{"compound": "Se on W's site in free-standing monolayer WSe2 (2H) under 2% biaxial compression", "method": "r2SCAN+rVV10", "remark": "not checked against measurements", "formation energy when neutral (from solid Se and bcc W) [eV]": 5.61, "E_form of the neutral defect, W-rich [eV]": 6.40, "E_form of the neutral defect, Se-rich [eV]": 4.03}
{"compound": "Pt substitutional at the Mo site of freestanding single-layer 2H-MoTe2", "method": "rev-vdW-DF2", "remark": "a lower bound, as the guest's own compounds aren't counted; not checked against measurements", "formation energy of the neutral defect, Mo-rich, relative to face-centred cubic Pt [eV]": 2.14, "formation energy of the neutral defect, Te-rich, relative to face-centred cubic Pt [eV]": 1.61}
{"compound": "in-plane C_S + V_S pair in a suspended 2H-WS2 monolayer", "method": "HSE06", "remark": "a lower bound, as the guest's own compounds aren't counted; not checked against measurements", "E_form (neutral), W-rich, C from graphite [eV]": 4.33, "E_form (neutral), S-rich, C from graphite [eV]": 7.07}
{"compound": "intralayer interstitial S in free-standing monolayer MoS2 (2H phase)", "method": "r2SCAN+rVV10", "remark": "the same atoms are lower as another defect; not checked against measurements", "neutral defect formation energy (α-sulfur reference) [eV]": 6.34, "E_form of the neutral defect, Mo-rich [eV]": 7.72, "E_form of the neutral defect, S-rich [eV]": 6.34}
{"compound": "an adatom of P on free-standing monolayer h-BN", "method": "r2SCAN+rVV10", "remark": "not checked against measurements", "formation energy when neutral (from black P) [eV]": 3.41}